GaCr₂V₃ in P4/mmm, #123; r2SCAN; average interband dielectric loss factor ε″ over the 800–2500 nm band: 30
C₁₀H₉NO₃ in P1̄, #2; HSE06; theoretical VBM–CBM gap: 4.80 eV
RhY₇Br₁₂ in R3̄, #148; r2SCAN+rVV10; second-order elastic constant C11: 45.5 GPa; second-order elastic constant C12: 14.1 GPa; second-order elastic constant C13: 12.2 GPa; second-order elastic constant C33: 20.9 GPa; second-order elastic constant C44: 16.8 GPa; second-order elastic constant C14: 6.7 GPa
IrNi₃La₂Ge₄ in P4̄m2, #115; r2SCAN (remark: metallic, and in good metals electrons carry most of the heat); Pugh's ratio B/G: 2.09; longitudinal speed of sound: 4.85 km s⁻¹; transverse sound velocity: 2.62 km s⁻¹; Debye velocity: 2.93 km s⁻¹; Debye temperature T_D: 336 K; minimum lattice thermal conductivity: 0.84 W/m-K